First-principles data

We ran LAK on ScRuGe [P$\bar{6}$2m] (-2.4% biaxial strain in the (0001) plane) and found that its mean in-plane stress σ$_∥$ (positive = tensile) is -6.892 GPa. When WS$_3$ [Pm$\bar{3}$m] (-1.2% biaxial strain in the (111) plane) is calculated with PBEsol, the mean in-plane stress σ$_∥$ (positive = tensile) is -1.335 GPa.